First-principles data

Q: What does RPBE + transition-state theory with a kT/h prefactor give for a Si dangling bond (backed by three Si, a centre of the Pb family) near the interface of SiO2/Si(001) (model 2) (1.2 Å into the Si from interface 2, total charge 0, reaction: Si-H + H′2 → Si-H′ + HH′) (remark: one path at one site in one model; the reactants have a lower arrangement; the same calculation in HSE06 missed its lab check)?
A: The lg(kf/s⁻¹), ZPE-corrected, at 125 °C is -14.6 and the lg(kf/s⁻¹), ZPE-corrected, at 400 °C is -3.1.

Task: estimate the RPBE + transition-state theory with a kT/h prefactor result for a C dangling bond on a top-layer C_Si antisite back-bonded to three C atoms near the polar-face SiO2/4H-SiC interface (model 4) (0.9 Å into the 4H-SiC from interface 1, the Si face, (0001), of 4H-SiC against SiO2, total charge 0, reaction: C-H + HF → C-F + H2) (remark: one path at one site in one model; an end point may not be fully relaxed; more than one step, with one saddle converged; a lower spin state wasn't relaxed; not checked against measurements).
Answer: lg(kf/s⁻¹), ZPE-corrected, at 125 °C -34.9, lg(kf/s⁻¹), ZPE-corrected, at 400 °C -15.1, log10 k_−1 (k_−1 in s⁻¹, reverse step, ZPE-corrected) at 125 °C -25.4 and log10 k_−1 (k_−1 in s⁻¹, reverse step, ZPE-corrected) at 400 °C -9.5

Q: What does r2SCAN + transition-state theory with a kT/h prefactor give for a Ge dangling bond (backed by two Ge and one O) near the interface of Al2O3 on Ge(001) (0.9 Å into the Ge from interface 1, the upper (001) face of Ge against Al2O3, total charge 0, reaction: Ge• + H2 → Ge-H + H) (remark: one path at one site in one model; the released atom ends up bonded, not free; not checked against measurements)?
A: The lg(kf/s⁻¹), ZPE-corrected, at 125 °C is 5.8 and the lg(kf/s⁻¹), ZPE-corrected, at 400 °C is 8.9.

Task: estimate the HSE06 + transition-state theory with a kT/h prefactor result for Si_3≡Si• near SiO2 on Si0.75Ge0.25(001) strained to the Si lattice (0.8 Å into the Si0.75Ge0.25 from interface 2, total charge 0, reaction: Si-H + HF → Si-F + H2) (remark: one path at one site in one model; not checked against measurements).
Answer: lg(kf/s⁻¹), ZPE-corrected, at 125 °C -4.7, lg(kf/s⁻¹), ZPE-corrected, at 400 °C 2.7, log10 k_−1 (k_−1 in s⁻¹, reverse step, ZPE-corrected) at 125 °C -9.3 and log10 k_−1 (k_−1 in s⁻¹, reverse step, ZPE-corrected) at 400 °C 0.0

Q: What does HSE06 + transition-state theory with a kT/h prefactor give for regular Hf–O bond near the interface between amorphous InGa3Zn2O8 and amorphous HfO2 on top of it (3.0 Å into the amorphous HfO2 from interface 1, total charge 0, reaction: among the atoms of Hf-O + HF, a step that breaks O-Hf, O-H, O-Hf, O-Hf, Hf-O, Hf-O and Hf-F and forms Zn-O, O-Hf, O-Hf, O-Hf, O-Hf, O-Hf, O-H, Hf-F, Hf-O, Hf-F and Hf-O) (remark: one path at one site in one model; a more direct path may be much lower; may include a change elsewhere in the stack; more than one step, with one saddle converged; not checked against measurements)?
A: The lg(kf/s⁻¹), ZPE-corrected, at 125 °C is 0.5, the lg(kf/s⁻¹), ZPE-corrected, at 400 °C is 5.8, the log10 k_−1 (k_−1 in s⁻¹, reverse step, ZPE-corrected) at 125 °C is 0.9 and the log10 k_−1 (k_−1 in s⁻¹, reverse step, ZPE-corrected) at 400 °C is 6.0.

Task: estimate the r2SCAN + transition-state theory with a kT/h prefactor result for near-interface Si dangling bond (back bonds: 2 Si, 1 O) in a HfO2/SiO2/Si(001) stack (0.6 Å into the Si from interface 1, the upper (001) face of Si against SiO2, total charge 0, reaction: Si-H + H′2 → Si-H′ + HH′) (remark: one path at one site in one model; more than one step, with one saddle converged; the same calculation in HSE06 missed its lab check).
Answer: lg(kf/s⁻¹), ZPE-corrected, at 125 °C -8.9, lg(kf/s⁻¹), ZPE-corrected, at 400 °C 0.2, log10 k_−1 (k_−1 in s⁻¹, reverse step, ZPE-corrected) at 125 °C -15.8 and log10 k_−1 (k_−1 in s⁻¹, reverse step, ZPE-corrected) at 400 °C -3.9

Q: What does HISS + transition-state theory with a kT/h prefactor give for a Si dangling bond (backed by three N) near the interface of Si3N4 on GaN(1-100) (5.0 Å into the amorphous Si3N4 from interface 2, total charge 0, reaction: Si• + H2 → Si-H + H) (remark: one path at one site in one model; the bonds that change differ from those named; the released atom ends up bonded, not free; an end point may not be fully relaxed; not checked against measurements)?
A: The lg(kf/s⁻¹), ZPE-corrected, at 125 °C is 9.6 and the lg(kf/s⁻¹), ZPE-corrected, at 400 °C is 11.2.

Q: What does HISS + transition-state theory with a kT/h prefactor give for V_O near the a-SiO2/a-InGaZnO4 interface, model 2 (2.1 Å into the amorphous InGaZnO4 from interface 2, total charge +2, reaction: H in the O vacancy + H on a nearby anion → the vacancy + H2) (remark: one path at one site in one model; an end point may not be fully relaxed; not checked against measurements)?
A: The lg(kf/s⁻¹), ZPE-corrected, at 125 °C is -0.3 and the lg(kf/s⁻¹), ZPE-corrected, at 400 °C is 5.4.

Task: estimate the HISS + transition-state theory with a kT/h prefactor result for an S vacancy near the interface of amorphous HfO2 on monolayer WS2 (1.5 Å into the monolayer WS2 from interface 1, total charge +1, reaction: H in the S vacancy → the vacancy + H on a nearby anion) (remark: one path at one site in one model; not checked against measurements).
Answer: lg(kf/s⁻¹), ZPE-corrected, at 125 °C -9.7, lg(kf/s⁻¹), ZPE-corrected, at 400 °C -0.2, log10 k_−1 (k_−1 in s⁻¹, reverse step, ZPE-corrected) at 125 °C -25.7 and log10 k_−1 (k_−1 in s⁻¹, reverse step, ZPE-corrected) at 400 °C -9.7

Task: estimate the r2SCAN+rVV10 + transition-state theory with a kT/h prefactor result for a dangling bond of Ge3≡Ge• type near the Ge(001)/GeO2 interface (model 2) (0.2 Å into the Ge from interface 2, total charge 0, reaction: Ge• + H2 → Ge-H + H) (remark: one path at one site in one model; the released atom ends up bonded, not free; not checked against measurements).
Answer: lg(kf/s⁻¹), ZPE-corrected, at 125 °C -2.9, lg(kf/s⁻¹), ZPE-corrected, at 400 °C 3.8, log10 k_−1 (k_−1 in s⁻¹, reverse step, ZPE-corrected) at 125 °C -0.6 and log10 k_−1 (k_−1 in s⁻¹, reverse step, ZPE-corrected) at 400 °C 5.1

Task: estimate the HSE06 + transition-state theory with a kT/h prefactor result for silicon dangling bond backed by one germanium, one oxygen and one silicon atom near the interface of HfO2/SiO2 on Si0.75Ge0.25(001) strained to the silicon lattice (0.6 Å into the Si0.75Ge0.25 from interface 1, the upper (001) face of Si0.75Ge0.25 against SiO2, total charge 0, reaction: Si-H → bare Si + H in a nearby bond) (remark: one path at one site in one model; this method missed its lab check).
Answer: lg(kf/s⁻¹), ZPE-corrected, at 125 °C -26.6, lg(kf/s⁻¹), ZPE-corrected, at 400 °C -10.2, log10 k_−1 (k_−1 in s⁻¹, reverse step, ZPE-corrected) at 125 °C 2.9 and log10 k_−1 (k_−1 in s⁻¹, reverse step, ZPE-corrected) at 400 °C 7.2

Q: What does HISS + transition-state theory with a kT/h prefactor give for an O vacancy near the interface of amorphous Al2O3 on amorphous InGa3Zn2O8 (0.8 Å into the amorphous InGa3Zn2O8 from interface 2, total charge +2, reaction: H in the O vacancy + H on a nearby anion → the vacancy + H2) (remark: one path at one site in one model; the reactants have a lower arrangement; not checked against measurements)?
A: The lg(kf/s⁻¹), ZPE-corrected, at 125 °C is 5.5 and the lg(kf/s⁻¹), ZPE-corrected, at 400 °C is 8.8.